Calculated properties

| compound | symmetry | experiment | theory | remark | result |
|---|---|---|---|---|---|
| BiBrTe/HfNBr vdW heterojunction | - | - | r2SCAN+rVV10 with HSE06 band edges | this method failed a lab check: barrier for holes | valence-band edge of HfNBr above that of BiBrTe -1.09 eV |
| F-43m InP(110) on Pbam PbZrO3(100), fit 2 | - | - | r2SCAN+rVV10 | - | work of separation W_sep 0.677 J/m²; smallest cross-interface atomic separation 2.20 Å; interface dipole (ID) 0.642 eV |
| 36H-SiC | P3m1 | SiC (4-layer polytype, P63mc): density 3.21 g/cm³ (ceramic, sintered, mixed 4H/6H, powder with 0.6 wt% O); SiC (phase not stated): cohesive energy 1230 kJ/mol (enthalpy of atomization) | DFT (r2SCAN) | - | crystallographic density D_x 3.22 g cm⁻³; E_hull (compound itself excluded from the hull) -300 meV per atom; cohesive energy (E_coh) 6.44 eV per atom |
| I-42m Cu2CdSnS4(001) on top of Fm-3m LiF(100) | - | - | r2SCAN+rVV10 | - | work of separation W_sep 0.309 J/m²; smallest cross-interface atomic separation 2.43 Å; interface dipole (ID) 0.584 eV |
| Fm-3m KF(100)/Pnma Sr3GeO(010) junction | - | - | r2SCAN+rVV10 with HSE06 band edges | - | valence-band edge of KF above that of Sr3GeO -6.86 eV; conduction-band edge of KF above that of Sr3GeO 0.887 eV |
| HfPt on amorphous SiO2 | - | - | DFT (r2SCAN) | a learned potential made the glass | effective work function 4.00 eV; electrode work function (WF) after interface cleavage 3.72 eV; unrelaxed W_sep 2.04 J/m² |
| Fm-3m LaTe(100) on top of Fm-3m MgO(100) | - | - | r2SCAN+rVV10 | this method failed a lab check: work of separation | work of separation W_sep 0.464 J/m² |
| Sn2GeN4 | Fd-3m | - | DFT (r2SCAN) | - | incompressibility 203 GPa |